Simulation summary

Within r2SCAN ΔSCF on r2SCAN+rVV10 geometries, a surface O atom (bonded to 2 Zn, and to B of the adsorbate; accepting an H bond from O; 1.2 Å below the adsorbate-free surface's top heavy atom) beside intact adsorbed BCl3 on amorphous InGaZnO4 with 6.9 OH per nm² (coverage 0.86 per nm²) (remark: its lab check passed, but had no case like this; one small patch, and a learned potential made the glass; the surface is metastable, as it has a lower form; a bond of the surface opens) is found to have a binding energy Eb of the oxygen 1s level with respect to the vacuum level of the surface without adsorbates (calibrated to one measured line) of 536.01 eV, an O 1s BE shift from the substrate signal of 1.46 eV, an O 1s XPS shift due to initial-state effects, measured from the substrate's own peak of 0.56 eV and an O 1s XPS shift due to final-state effects, measured from the substrate's own peak of 0.90 eV. Within HSE06-D3(BJ)//r2SCAN+rVV10, the reaction O-H* + Hf(NMe2)4 → O-Hf(NMe2)3* + HNMe2 (Hf(NMe2)4 = tetrakis(dimethylamido)hafnium) at a full inhibitor layer of (3-aminopropyl)triethoxysilane (bound by APTES + H* → SiC7H18NO2* + C2H6O; 1.4 per nm²) on amorphous SiO2 film surface with an areal OH density of 4.1/nm² (1.45 nm² cell) (remark: not checked against measurements; from a constrained structure, not a true saddle; one patch of a glass that a learned potential made; the slab has a lower form) is found to have an ETS − E(separated reactants) of -0.21 eV and an activation energy Ea referenced to the adsorbed state of 0.52 eV.